Computed values

HSE06 run on CuRh3 (space group I4/mmm), neutral vacant rhodium site (site 1 of 2), supercell of 32 atoms, under copper-rich conditions (remark: doubtful: it includes the strain energy of another functional's geometry) finished: E_f = 2.69 eV
PBEsol run on ScSeCl, neutral vacant scandium site in a sheet, 36-atom simulation cell, with respect to the elemental phases finished: E_f = 7.24 eV
LDA run on TaSn2S3Se3 (space group P3m1), neutral Se-on-Sn antisite (site 2 of 2), 36-atom cell, from the pure elements (remark: doubtful: it includes the strain energy of another functional's geometry) finished: E_f = 1.68 eV
LDA run on Sn2GeSi (space group P63mc), neutral vacant germanium site, 32-atom simulation cell, with respect to the elemental phases (remark: doubtful: it includes the strain energy of another functional's geometry) finished: E_f = 0.44 eV
WC run on Fe2LaKO6 (space group P4/mmm), neutral lanthanum-on-potassium antisite, 40-atom simulation cell, with respect to the elemental phases (remark: doubtful: it includes the strain energy of another functional's geometry) finished: E_f = -6.32 eV
HSE06 run on VBaO2H (space group P4/mmm), neutral interstitial oxygen, 30-atom simulation cell, with respect to the elemental phases (remark: doubtful: it includes the strain energy of another functional's geometry) finished: E_f = -2.69 eV
r2SCAN run on PtNaRbF6 (space group P312), neutral argon interstitial defect, 27-atom simulation cell, with respect to the elemental phases finished: E_f = 0.46 eV
AM05 run on Sn6LaMg (space group P4/mmm), neutral magnesium-on-lanthanum antisite, 32-atom simulation cell, with respect to the elemental phases (remark: doubtful: it includes the strain energy of another functional's geometry) finished: E_f = 2.65 eV
r²SCAN+D3(BJ)-ATM run on double perovskite Cs2NaSbCl6 (space group Fm-3m), neutral Cl vacancy, 40-atom cell, from the pure elements finished: E_f = 3.03 eV
PBEsol run on Ta2TiC3 (space group Pmmm), neutral Ta-on-Ti antisite, 48-atom cell, from the pure elements finished: E_f = 0.71 eV
PET-OMat-S (machine-learned potential) run on Cu2Au4Ni (space group I4/mmm), neutral gold-on-nickel antisite, 28-atom simulation cell, with respect to the elemental phases finished: E_f = 0.11 eV
r2SCAN run on ZnO (space group Pbca), neutral interstitial zinc, supercell of 32 atoms, under zinc-rich conditions finished: E_f = 2.98 eV
HSE06 run on RbMg4Sb3 (space group P4/mmm), neutral Mg vacancy, 32-atom cell, from the pure elements (remark: doubtful: it includes the strain energy of another functional's geometry) finished: E_f = 2.66 eV
PBEsol run on TiNbPdZn (space group P4mm), neutral Zn vacancy, 32-atom cell, from the pure elements finished: E_f = 1.96 eV
PBEsol run on Ga6InAsSb6 (space group Cm), neutral vacant antimony site (site 3 of 6), 42-atom simulation cell, with respect to the elemental phases (remark: doubtful) finished: E_f = 1.33 eV
r2SCAN run on InIrO4 (space group I41md), neutral vacant indium site, 24-atom simulation cell, with respect to the elemental phases finished: E_f = 6.79 eV
HSE06 run on CoY7I12 (space group R-3), neutral vacant yttrium site (6-fold site), 40-atom simulation cell, with respect to the elemental phases (remark: doubtful: it includes the strain energy of another functional's geometry) finished: E_f = 1.12 eV
PBEsol run on Li2NaSb (space group Fm-3m), neutral sodium-on-lithium antisite, 32-atom simulation cell, with respect to the elemental phases finished: E_f = 0.61 eV
MACE-MPA-0 (machine-learned potential) run on Cu3Gd3Sb4 (space group I-43d), neutral vacant gadolinium site, 40-atom simulation cell, with respect to the elemental phases finished: E_f = 3.32 eV
r2SCAN run on Ti8C4NO3 (space group R-3m), neutral vacant oxygen site, 32-atom simulation cell, with respect to the elemental phases finished: E_f = 4.98 eV
vdW-DF3-opt2 run on In6Ni3Pd (space group P3m1), neutral carbon interstitial defect, 30-atom simulation cell, with respect to the elemental phases (remark: doubtful: it includes the strain energy of another functional's geometry) finished: E_f = 3.50 eV
PBEsol run on YPd4Ga8 (space group C2/m), neutral Ga vacancy (14-fold site), 26-atom cell, from the pure elements finished: E_f = 1.22 eV
HSE06 run on Pd6LaTe2 (space group Cm), neutral palladium-on-tellurium antisite (5-fold site), 36-atom simulation cell, with respect to the elemental phases (remark: doubtful: it includes the strain energy of another functional's geometry) finished: E_f = 2.48 eV
r2SCAN run on PdRh3Sr2Ge4 (space group P-4m2), neutral interstitial germanium, 30-atom simulation cell, with respect to the elemental phases finished: E_f = 1.78 eV